Computed values

When Ru₂AsS (Pmm2) (at 15 GPa) is calculated with PBEsol+SOC, the density of states N(E) averaged over approximately E_F ± 0.2 eV is 0.520 states/eV per atom and the average v_F is 3.751 10⁵ m/s.
When WTi (Cmmm) is calculated with GGA-PBEsol, the density of states N(E) averaged over approximately E_F ± 0.2 eV is 1.347 states/eV per atom and the average v_F is 4.189 10⁵ m/s.
We ran GGA-PBEsol on SnIn₃Ag₃Sb (Pmm2) (+2.4% [010] uniaxial strain, lateral dimensions fixed) and found that its density of states N(E) averaged over approximately E_F ± 0.2 eV is 0.381 states/eV per atom and its stress along the uniaxial loading direction (positive for tension) is 2.184 GPa.
We ran GGA-PBEsol on MoZrN₂ (P-3m1) and found that its density of states N(E) averaged over approximately E_F ± 0.2 eV is 0.308 states/eV per atom.
When TaMoRu3Co3 (Pm) is calculated with r²SCAN, the density of states N(E) averaged over approximately E_F ± 0.2 eV is 0.773 states/eV per atom.
We ran GGA-PBEsol on AgNiSi₄ (P4/mmm) and found that its density of states N(E) averaged over approximately E_F ± 0.2 eV is 0.365 states/eV per atom.
When an isolated sheet of ReSeTe is calculated with LDA (remark: doubtful), the density of states N(E) averaged over approximately E_F ± 0.2 eV is 0.916 states/eV per atom.
We ran rSCAN on Sb₂B₃N₅ (R3m) and found that its density of states N(E) averaged over approximately E_F ± 0.2 eV is 0.267 states/eV per atom.
We ran r²SCAN on LaNiSi (I41md) and found that its density of states N(E) averaged over approximately E_F ± 0.2 eV is 0.736 states/eV per atom.
When θ-TaN (P-6m2) (-3% biaxial strain in the (0001) plane) is calculated with GGA-PBEsol, the density of states N(E) averaged over approximately E_F ± 0.2 eV is 0.031 states/eV per atom, the E_strain is 54.87 meV per atom and the mean in-plane stress σ_∥ (positive = tensile) is -28.25 GPa.
When gamma-CuTi-type AgZr is calculated with optB88-vdW, the density of states N(E) averaged over approximately E_F ± 0.2 eV is 0.559 states/eV per atom and the average v_F is 5.028 10⁵ m/s.
When Co₆MoAl (P-6m2) (-0.8% (11-20) biaxial strain) is calculated with GGA-PBE, the density of states N(E) averaged over approximately E_F ± 0.2 eV is 1.160 states/eV per atom, the spin polarization near the Fermi level is -57.71 %, the largest on-site spin moment is 1.053 μ_B, the E_strain is 1.839 meV per atom and the mean in-plane stress σ_∥ (positive = tensile) is -2.837 GPa.
We ran GGA-PBEsol on alpha-MoSi₂ (at 8 GPa) and found that its density of states N(E) averaged over approximately E_F ± 0.2 eV is 0.084 states/eV per atom.
We ran GGA-PBE on CsCl-type CoHf (remark: doubtful) and found that its density of states N(E) averaged over approximately E_F ± 0.2 eV is 0.674 states/eV per atom and its spin polarization near the Fermi level is 23.90 %.
We ran RPBE on AgNi₂Mn₃P₃ (Amm2) (+1.6% (001) biaxial strain) and found that its density of states N(E) averaged over approximately E_F ± 0.2 eV is 0.692 states/eV per atom, its spin polarization near the Fermi level is -26.58 % and its largest on-site spin moment is 2.556 μ_B.
When an isolated sheet of ReWO₆ (biaxially strained in plane by +2.4%) is calculated with GGA-PBE (remark: doubtful), the density of states N(E) averaged over approximately E_F ± 0.2 eV is 0.264 states/eV per atom.